r2SCAN meta-GGA predicts that YMg₄Cu (Cmmm) has a 4d-projected electron count per Y site in the occupied bands of 2.5, an Y 4d-band center vs. EF (occupied states) of -1.62 eV, a 3d-projected electron count per Cu site in the occupied bands of 9.8 and a Cu 3d-band center vs. EF (occupied states) of -3.26 eV.
r2SCAN+U+rVV10 gives CsCuCl2F (I4/mmm) a 2p-projected electron count per F site in the occupied bands of 5.7 and a centroid of the occupied F 2p PDOS (E_VBM = 0) of -2.88 eV.